Calculated properties

[RPBE] fcc Cu with interstitial N at its Σ5 (310)[001] symmetric tilt grain boundary, N at one atom per 0.20 nm² of GB, loading along the GB normal at 0 K, no Poisson relaxation, 40-site bicrystal cell, narrowest dimension 3.6 Å, GB separation 12 Å, strain from clean bicrystal length L0, σ > 0 in tension: normal stress at 14.25% elongation = 9.4 GPa, normal stress at 18% elongation = 7.9 GPa, normal stress at 21% elongation = 7.1 GPa